{"formula": "Al4La", "sg": "No. 139", "case": "(110) surface", "xc": "r2SCAN", "WF [eV]": 3.8}
{"formula": "Ru2YZr", "sg": "No. 123", "case": "(103) surface", "xc": "r2SCAN", "WF [eV]": 3.4}
{"formula": "HfRh3Ge2", "sg": "P63/mmc", "case": "(0001) surface", "xc": "r2SCAN", "WF [eV]": 4.7}
{"formula": "Cu3La2Pd", "sg": "No. 69", "case": "(113) surface", "xc": "r2SCAN", "WF [eV]": 3.1}
{"formula": "Ti3Pd7", "sg": "C2/m", "case": "(110) surface", "xc": "r2SCAN", "WF [eV]": 4.5}
{"formula": "NiSb2Zn", "sg": "No. 164", "case": "(01-11) surface, non-spin-polarized", "xc": "r2SCAN", "WF [eV]": 4.5}
{"formula": "Nb3V", "sg": "No. 63", "case": "(130) surface", "xc": "r2SCAN", "WF [eV]": 4.0}
{"formula": "Al19Co6", "sg": "No. 12", "case": "(11-1) surface, non-spin-polarized", "xc": "r2SCAN", "WF [eV]": 4.2}
{"formula": "Ge64Pd", "sg": "No. 166", "case": "(02-21) surface", "xc": "r2SCAN", "WF [eV]": 4.9}
{"formula": "AuInSr", "sg": "No. 62", "case": "(112) surface", "xc": "r2SCAN", "WF [eV]": 3.3}
{"formula": "Te3TiZr", "sg": "No. 163", "case": "(11-20) surface", "xc": "r2SCAN+rVV10", "WF [eV]": 4.8}
{"formula": "indium antimony telluride", "sg": "No. 71", "case": "(103) surface", "xc": "RPBE", "WF [eV]": 4.2}
{"formula": "BaSi2", "sg": "I41/amd", "case": "(101) surface", "xc": "r2SCAN", "WF [eV]": 2.0}
{"formula": "GeHf3", "sg": "No. 86", "case": "(111) surface", "xc": "r2SCAN+rVV10", "WF [eV]": 4.1}
{"formula": "AlPtY", "sg": "No. 62", "case": "(210) surface", "xc": "r2SCAN", "WF [eV]": 3.6}
{"formula": "Ni2Si2Zn", "sg": "No. 164", "case": "(11-20) surface, non-spin-polarized", "xc": "r2SCAN", "WF [eV]": 4.9}